First-principles data

| Compound | Space group | Functional | Remark | ΔE vs. I-42m order [meV atom⁻¹] |
|---|---|---|---|---|
| Al4PAs3 | Amm2 | PBE0 | doubtful: it includes the strain energy of another functional's geometry | 2.748 |
| Hf3ZrO8 | Amm2 | PBE | - | -0.110 |
| LaBiAl2O6 | P4/nbm | revTPSS | doubtful: it includes the strain energy of another functional's geometry | 3.826 |